Computed values

| crystal | symmetry | case | method | defect formation energy [eV] |
|---|---|---|---|---|
| As4 La1 Y3 | Cmmm | neutral La interstitial (La$_\text{i}$), 32-atom cell, from the pure elements | PET-OMAD-S (machine-learned potential) | 3.41 |